Calculated properties

[r2SCAN] CdZnSSe (space group R3m), B substituting for Zn (next to 4 S), 1 in 8: ΔE_sub = 3.7 eV
[LDA] β-silicon nitride, O_N (site 2 of 2), substitution level 1/16 (remark: doubtful: it includes the strain energy of another functional's geometry): ΔE_sub = 1.2 eV
[MACE-MPA-0 (machine-learned potential)] rhombohedral BiLi2NbO6 (space group R3, No. 146), Sn_Bi, substitution level 1/4: ΔE_sub = -1.3 eV
[rev-vdW-DF2] monoclinic nickel ditelluride (space group C2/m, No. 12), Cr_Ni, -0.75% (10-10) epitaxial strain, dopant fraction 1/8: ΔE_sub = 0.7 eV